amorphous Ti74Nb21Ge5 oxide; r²SCAN with HSE06's shift (remark: a learned potential made the glass); theoretical optical band gap E$_{g}$ from the Tauc plot: 4.111 eV; RI at 633 nm: 2.308
amorphous 32.6Ta$_{2}$O$_{5}$·48.5HfO$_{2}$·18.9Y$_{2}$O$_{3}$; r²SCAN with HSE06's shift (remark: a learned potential made the glass); theoretical optical band gap E$_{g}$ from the Tauc plot: 5.006 eV; RI at 633 nm: 2.071
amorphous As$_{26}$S$_{74}$; r²SCAN with HSE06's shift (remark: a learned potential made the glass; this method failed a lab check: Tauc gap, between like materials); theoretical optical band gap E$_{g}$ from the Tauc plot: 2.121 eV
amorphous 70.1SiO$_{2}$·29.9B$_{2}$O$_{3}$; r²SCAN with HSE06's shift (remark: a learned potential made the glass); theoretical optical band gap E$_{g}$ from the Tauc plot: 8.227 eV; RI at 633 nm: 1.460
amorphous Nb93Ta7 oxide; r²SCAN with HSE06's shift (remark: a learned potential made the glass); theoretical optical band gap E$_{g}$ from the Tauc plot: 4.160 eV
amorphous 92.3SiO$_{2}$·2.6Li$_{2}$O·5.1TiO$_{2}$; r²SCAN with HSE06's shift (remark: a learned potential made the glass); theoretical optical band gap E$_{g}$ from the Tauc plot: 4.813 eV; RI at 633 nm: 1.503
amorphous 51.4Y$_{2}$O$_{3}$·35.5Al$_{2}$O$_{3}$·13.1HfO$_{2}$; r²SCAN with HSE06's shift (remark: a learned potential made the glass); theoretical optical band gap E$_{g}$ from the Tauc plot: 5.618 eV; RI at 633 nm: 1.885
amorphous Hf57Al43 oxynitride with 18% N; r²SCAN with HSE06's shift (remark: a learned potential made the glass); theoretical optical band gap E$_{g}$ from the Tauc plot: 4.340 eV; RI at 633 nm: 2.061